{"compound": "hexagonal ordered LiSrP₀.₅As₀.₅", "space_group": "P6̄m2", "method": "r2SCAN meta-GGA", "harmonic mean of the directional hole effective masses [m_e]": 0.338}
{"compound": "monoclinic RbCsAg₃AuAs₂", "space_group": "Cm", "method": "r2SCAN meta-GGA", "harmonic mean of the directional hole effective masses [m_e]": 0.367}
{"compound": "MgCd7SSe7", "space_group": "P3m1", "method": "mBEEF", "harmonic mean of the directional hole effective masses [m_e]": 0.414}
{"compound": "rhombohedral ordered Ga₀.₄Al₀.₆P₀.₄Sb₀.₆", "space_group": "R3m", "method": "DFT (PBEsol)", "harmonic mean of the directional hole effective masses [m_e]": 0.152, "shear modulus (VRH average) [GPa]": 35.25, "Hill Young's modulus EH [GPa]": 89.13, "elastic stiffness c11 [GPa]": 115.9, "elastic stiffness c12 [GPa]": 38.70}
{"compound": "triclinic Lu₅InWO₁₂", "space_group": "P1", "method": "DFT (PBEsol)", "remark": "doubtful", "harmonic mean of the directional hole effective masses [m_e]": 2.075}
{"compound": "hexagonal CsYTe₂", "space_group": "P6₃/mmc", "method": "r2SCAN meta-GGA", "harmonic mean of the directional hole effective masses [m_e]": 0.466}
{"compound": "tetragonal Sr₃In₂O₆", "space_group": "I4/mmm", "method": "MS-B86bl", "harmonic mean of the directional hole effective masses [m_e]": 0.860}
{"compound": "Li2InAlS4", "space_group": "I-4", "method": "r²SCAN+D3(BJ)", "harmonic mean of the directional hole effective masses [m_e]": 0.931, "maximum phonon frequency at Γ (simulation cell) [cm^-1]": 440.1}